Calculated properties

Within a collision-limit estimate on CCSD(T)//PBE0-D3(BJ), the gas-phase reaction Ir(allyl)(CO)3 → Ir(CO)3 + allyl (remark: not checked against measurements; the program warned about an electronic state) is found to have a maximum possible log10 k∞ at 400 °C, k∞ in s⁻¹ of -1.1.

the gas-phase reaction Zr(iPr)(OMe)3 → Zr(OMe)3 + iPr was studied in a collision-limit estimate on ωB97M(2)//PBE0-D3(BJ) (remark: not checked against measurements), where its maximum possible log10 k∞ at 400 °C, k∞ in s⁻¹ equals -0.3.

the gas-phase reaction GaF3(py) → GaF3 + pyridine (py: pyridine) was studied in a collision-limit estimate on r2SCAN-D4//PBE0-D3(BJ) (remark: not checked against measurements), where its maximum possible log10 k∞ at 200 °C, k∞ in s⁻¹ equals -0.7 and its maximum possible log10 k∞ at 300 °C, k∞ in s⁻¹ equals 2.5.

the gas-phase reaction In(CF3)Cl2 → In(CF3)Cl + Cl was studied in a collision-limit estimate on ωB97M-V//PBE0-D3(BJ) (remark: not checked against measurements), where its maximum possible log10 k∞ at 200 °C, k∞ in s⁻¹ equals -23.6, its maximum possible log10 k∞ at 300 °C, k∞ in s⁻¹ equals -16.4 and its maximum possible log10 k∞ at 400 °C, k∞ in s⁻¹ equals -11.4.